Simulation summary

Task: estimate the GAM result for As substituting for O (site 3 of 4) in Na2H2Ni3P2O10 (P-1) (1 in 20).
Answer: net spin moment of the cell 11 μB and largest spin moment on one atom 1.566 μB

Task: estimate the TASK result for Mg substituting for Ag in AgC2N3 (Pnma) (1 in 8).
Answer: net spin moment of the cell 1.009 μB and largest spin moment on one atom 0.132 μB

Q: What does DFT (r2SCAN) give for the point defect Cd_Al in ordered Sc0.2In0.4Al0.4N (Imm2) (1 in 10)?
A: The net spin moment of the cell is 1 μB and the largest spin moment on one atom is 0.471 μB.

Task: estimate the HISS result for the neutral point defect V_Mn in MnRbSe2 (I-4m2) (36-atom cell).
Answer: net spin moment of the cell 29 μB and largest spin moment on one atom 4.390 μB

Task: estimate the PBEsol+SOC result for the neutral point defect V_Al (site 2 of 2) in Al2GaN3 (P31m) (36-atom cell).
Answer: net spin moment of the cell 2.999 μB, largest spin moment on one atom 0.438 μB and largest orbital moment on one atom, in size 0.001 μB

Q: What does DFT (r2SCAN) give for the point defect Te_Br (next to 2 Bi) in Bi2Br9Cs3 (P-3m1) (1 in 18)?
A: The net spin moment of the cell is 1 μB and the largest spin moment on one atom is 0.461 μB.

Q: What does AK13 give for the neutral point defect Co_Y in CoNiO6Y2 (R-3) (40-atom cell) (remark: doubtful: the moment doesn't fit the electron count, so bands are partly filled on this k-mesh)?
A: The net spin moment of the cell is 14.91 μB and the largest spin moment on one atom is 2.775 μB.

Q: What does DFT (LDA) give for the point defect C_S (2-fold site) in stibnite S3Sb2 (1 in 24) (remark: doubtful)?
A: The net spin moment of the cell is 0.070 μB.

Task: estimate the r²SCAN+D3(BJ) result for Sb substituting for Se (site 1 of 5) in HfSSe (P1) (1 in 10) (remark: doubtful).
Answer: net spin moment of the cell 0.333 μB and largest spin moment on one atom 0.107 μB

Task: estimate the r²SCAN+D3(BJ)-ATM result for the neutral point defect V_Na in CaH6IrNa (F-43m) (72-atom cell).
Answer: net spin moment of the cell 1 μB and largest spin moment on one atom 0.096 μB

Q: What does DFT (LDA) give for the neutral point defect V_I (site 2 of 4) in AlI4Tl (P2_1/c) (24-atom cell)?
A: The net spin moment of the cell is 1 μB and the largest spin moment on one atom is 0.688 μB.

Task: estimate the r²SCAN+D3(BJ)-ATM result for the point defect As_Te in F2Ra2Te (I4/mmm) (1 in 5).
Answer: net spin moment of the cell 1 μB and largest spin moment on one atom 0.674 μB